First-principles data

isolated neutral Br–Sb diatomic system, lowest electronic state found, relative to the separate atoms / scalar-relativistic MP2 (remark: not checked against measurements; less sure, as one determinant describes the pair poorly) / pair interaction energy at an interatomic distance of 0.4 Å 5070.1 eV
HfO2 in the centrosymmetric, antipolar orthorhombic Pbca structure, clamped to the polar phase's (111) plane at +1% biaxial strain, in its own lowest orientation / r2SCAN+rVV10 (remark: not checked against measurements) / min(apc, bpc, cpc) 5.023 Å / intermediate pseudocubic lattice parameter 5.066 Å / long-axis lattice parameter of the pseudocubic cell 5.245 Å
gaseous BMe2(OAc) / PBE0-D3(BJ) / central-atom-to-ligand B-C distance 1.576 Å / central-atom-to-ligand B-O distance 1.615 Å / IAO net atomic charge on the central boron atom 0.48 e / net atomic charge of the central boron atom by Bader partitioning 2.10 e
HfO2 (polar orthorhombic Pca2₁) doped with Ba on 3.12% of the cation sublattice and charge-balanced by vacancies on 1.56% of O sites, (001) film at +3% biaxial strain, one quasi-random Hf31BaO63 cell, uniform polarization reversal with oxygen crossing the cation planes, through Pbcm / DFT (LDA) (remark: the same calculation in r2SCAN+rVV10 missed its lab check; real films switch at far lower fields) / theoretical intrinsic coercivity from the steepest slope of the polarization-reversal path, forward 16.6 MV/cm / backward intrinsic coercive field (maximum-slope estimate from the switching path) 16.4 MV/cm
Zr adatom on free-standing single-layer 1H-MoS2 with a 21.8° tilt boundary of 5- and 7-fold rings containing S-S bonds / RPBE on r2SCAN+rVV10 geometries (remark: not checked against measurements; a trap on the path costs more to leave; leaving the opening costs more; this method shows no barrier at that structure) / out-of-plane migration barrier through the layer from the landing site -0.01 eV
one In atom filling a single Co vacancy 3.8 Å beneath the Si-terminated (111) facet of CoSi2 / rev-vdW-DF2 (remark: metastable, as a structure with a displaced host atom lies lower) / height of In relative to the top atomic plane of the clean surface -3.53 Å / In displacement from the ideal lattice site 0.25 Å / d_min(In–Si) 2.61 Å / net charge on indium (Bader partitioning) -0.14 e / maximum atomic displacement d_max in the host 0.64 Å
gaseous TiCpF3 / PBE0-D3(BJ) / dipole moment 3.66 D / HOMO eigenvalue -8.00 eV / calculated E_LUMO − E_HOMO 5.99 eV / ZPVE 241.7 kJ/mol / S°(298 K) 371 J/(mol K) / harmonic IR peak position of the most intense band 727 1/cm
clean Rh(111) surface, I atom (bonded to 3 Rh of the surface; one of 2 alike) of reacted SiH2I2 (split into SiH (on Rh), H (on Rh) and 2 × I (on Rh)), coverage 1.01 per nm² / r2SCAN ΔSCF on r2SCAN+rVV10 geometries (remark: its lab check passed, but had no case like this; other products may be lower) / I 3d5/2 core-level binding energy relative to EF (calibrated against one experimental peak) 619.71 eV
vacancy-compensated Ga-doped ZrO2 (monoclinic, P21/c) with 6.25% Ga on cation sites and 1.56% vacancies on O sites, clamped to the polar phase's (001) plane at -1% biaxial strain, in its own lowest orientation, one quasi-random Zr30Ga2O63 cell / r2SCAN+rVV10 / Ga effective coordination number 5.2 / mean bond length around Ga 1.988 Å / Zr effective coordination number 6.6 / mean bond length around Zr 2.127 Å / O effective coordination number 3.3 / mean bond length around O 2.120 Å
free-standing α-PbO2-type (Pbcn) GeO2(100) slab with 8 cation layers, indexed on a 4.3 × 5.3 × 4.8 Å cell, bare / r2SCAN+rVV10 (remark: not checked against measurements) / vertical distance from cation layer 1 to cation layer 2, counted from the surface and averaged over the upper and lower faces 2.116 Å / vertical distance from cation layer 2 to cation layer 3, counted from the surface and averaged over the upper and lower faces 2.148 Å / vertical distance from cation layer 3 to cation layer 4, counted from the surface and averaged over the upper and lower faces 2.155 Å / vertical distance from cation layer 4 to cation layer 5, counted from the surface and averaged over the upper and lower faces 2.152 Å
amorphous InGaZnO4 quenched at 3 K/ps, O atom (bonded to 1 Ga and 3 Zn; 3.42 Å from the defect) at an O vacancy (charge +2; the missing O was bonded to 2 In and 1 Ga; nearest metals In at 2.5 Å, In at 2.6 Å, Ga at 2.6 Å, Ga at 3.2 Å and Zn at 3.2 Å) / DFT (r2SCAN) (remark: such values missed their lab check; a learned potential made the glass) / C_Q(¹⁷O) -2.34 MHz / EFG asymmetry parameter η 0.81
amorphous mixed oxide of indium, gallium and zinc in the atomic proportions 2:1:3, O atom (bonded to 1 In, 1 Ga and 1 Zn; 3.01 Å from the defect) at an O vacancy holding two H (charge 0; as two H on metals; the missing O was bonded to 1 In and 2 Zn; nearest metals Zn at 2.2 Å, In at 2.2 Å, Zn at 2.4 Å, In at 2.9 Å and Zn at 3.2 Å) / HSE06 on r2SCAN geometries (remark: such values missed their lab check; a learned potential made the glass) / C_Q(¹⁷O) 5.22 MHz
amorphous Al2O3 surface with an OH density of 7.2 nm⁻², reaction O-H* + Ru(tmm)(CO)3 → O-Ru(CO)3(tmm·H)* (Ru(tmm)(CO)3 = tricarbonyl(trimethylenemethane)ruthenium) at a full inhibitor layer of acetylacetone (enol) (bound by Hacac + OH* → C5H7O2* + H2O; 3.6 per nm²), 1.11 nm² cell / r2SCAN+rVV10 (remark: not checked against measurements; a surface atom is drawn up, over an unknown barrier; one patch of a glass that a learned potential made; the slab has a lower form) / final-state energy with products adsorbed, relative to reactants at infinite separation 1.62 eV
gas-phase formation of Zn(C2H5)(SiH3) and C2H6 from Zn(C2H5)2 and SiH4 by silylation / ωB97M-V//ωB97X-D3(BJ) (remark: not checked against measurements) / H(products) − H(reactants) at 298 K -47.9 kJ/mol / reaction Gibbs energy ΔrG at 100 °C and 1 bar -52.5 kJ/mol / reaction Gibbs energy ΔrG at 200 °C and 1 bar -53.7 kJ/mol / reaction Gibbs energy ΔrG at 300 °C and 1 bar -54.9 kJ/mol / reaction Gibbs energy ΔrG at 400 °C and 1 bar -56.0 kJ/mol
clean Cu(111) surface, reaction SiMe3(OMe) → SiMe3* + OMe* (SiMe3(OMe) = methoxytrimethylsilane), 0.88 nm² cell / r2SCAN+rVV10 / Bader partial charge on the reacting Cu atom in the transition-state structure 0.18 e / Bader partial charge on the reacting Si atom in the transition-state structure 2.54 e / Bader partial charge on the reacting O atom in the transition-state structure -1.22 e
α-SnO (space group P4/nmm), La_Sn center / r2SCAN+rVV10 / lanthanum Bader net charge at a total defect charge of +1 2.01 e
a (001) superlattice of rock-salt SrO and BaO, 2 and 1 cation planes in turn, stress-free, space group I4/mmm, pseudocubic axes a ≤ b / PBEsol on r2SCAN+rVV10 geometries (remark: not checked against measurements) / mean Z*aa(Sr) 2.42 e / mean Born effective charge Z*bb of Sr 2.42 e / ⟨Z*cc⟩ of Sr 2.50 e / mean Z*aa(Ba) 2.86 e / mean Born effective charge Z*bb of Ba 2.86 e / ⟨Z*cc⟩ of Ba 2.61 e
amorphous TiO2 with 4.1 OH per nm², reaction [C2H3O2]* + Ru(tmm)(CO)3 → [C2H3O2]Ru(tmm)(CO)2* + CO (Ru(tmm)(CO)3 = tricarbonyl(trimethylenemethane)ruthenium) at a full inhibitor layer of acetic acid (bound by AcOH + OH* → C2H3O2* + H2O; 4.1 per nm²), 1.46 nm² cell, gas at 10 Pa / transition-state theory on r2SCAN+rVV10 (remark: not checked against measurements; an unconfirmed saddle; one patch of a glass that a learned potential made; with estimated vibrations) / log10 of the forward prefactor in s⁻¹ at 250 °C, with the adsorbed state as the initial state 12.7 / log10 of the first-order rate constant for reaction of the adsorbed species, in s⁻¹, at 250 °C -5.8
atomic Cl adsorbed on Ni/Si-terminated NiSi(111) precovered with 1.9 (Cp) per nm², 1.54 nm² cell / optB88-vdW//rev-vdW-DF2 (remark: the same calculation in rev-vdW-DF2 missed its lab check on clean surfaces; the clean surface's cell may differ in width) / weakening of adsorption relative to the clean surface (positive if weaker) -0.14 eV
acetylacetone (enol) adsorbed on α-cristobalite SiO2(101) with 4.9 Si-CH3 per nm², coverage 0.61 per nm², reacted: C6H11O2 (with CH3 from the surface, on Si), 1 O-H bond opened and 1 O-H bond formed / ωB97M-V//r2SCAN+rVV10 (remark: not checked against measurements; other products may be lower) / reactive adsorption energy from the gas (negative if exothermic) -1.08 eV
an isolated pair of neutral Ar and In atoms, lowest electronic state found, the interaction energy over the bare nuclei's repulsion / scalar-relativistic r2SCAN (remark: not checked against measurements) / screening function Φ(R = 3.25 Å) 2.52e-06
the reaction MoCl5(g) + 5/3 (CH3)3CNH2(g) → Mo(s) + 5/3 CH3C(CH2)CH3(g) + 5/6 N2(g) + 5 HCl(g) / rev-vdW-DF2 (remark: this method missed its lab check, putting depositions too far uphill) / electronic reaction energy ΔEr 3.23 eV / ΔG at 200 °C with each gas at 1 bar -0.66 eV / ΔG at 300 °C with each gas at 1 bar -1.33 eV / ΔG at 400 °C with each gas at 1 bar -2.00 eV
clean W(110) surface, tetrakis(dimethylamido)hafnium adsorbed on a full inhibitor layer of methanesulfonic acid (bound by MeSO3H → CH3SO3* + ½ H2; 6.1 per nm²), less one molecule per cell,, 1.48 nm² cell / transition-state theory on optB88-vdW//r2SCAN+rVV10 (remark: not checked against measurements; its electronic state is in doubt; with estimated vibrations) / Arrhenius activation energy Ea,des for desorption of the intact molecule, T = 250 °C 0.85 eV / log10 k_des (k_des in s⁻¹) for desorption of the intact molecule at 150 °C 8.9 / log10 k_des (k_des in s⁻¹) for desorption of the intact molecule at 250 °C 10.9 / log10 k_des (k_des in s⁻¹) for desorption of the intact molecule at 350 °C 12.2
dissociation of gaseous TiClBr⁺ into TiCl and Br⁺ / ωB97M-V//ωB97X-D3(BJ) (remark: not checked against measurements) / ΔE_diss(0 K) 7.88 eV